Simulation summary

compound  space group  method  crystal density [g/cm³]  formation energy ΔE_cp relative to the most competing phases [meV/atom]  cohesive energy per atom [eV atom⁻¹]  Fermi-level density of states [per eV per atom]
NaSr2(O2)3  P4_2/mnm  r²SCAN  3.68  95  4.00  0.31
Zr15Zn2AlSb2  R-3m  r²SCAN+rVV10  6.99  65  5.44  0.66